DFT results

## 3C-silicon carbide [F-43m, no. 216], Mn<sub>Si</sub> center, 3C polytype, charge -2, spin 5/2, about Td symmetry, nucleus: C with 4 Si at 1.87 to 1.90 Å, 4.78 Å from the atom with the most spin, mean of 12 alike
HSE06 results
principal ¹³C hyperfine coupling constant of smallest magnitude: 2.19 MHz
A(¹³C) principal value (second largest in magnitude): 2.23 MHz
largest-magnitude principal value of the ¹³C hyperfine tensor: 3.05 MHz
core spin-polarisation contribution to the ¹³C Fermi contact term: -0.09 MHz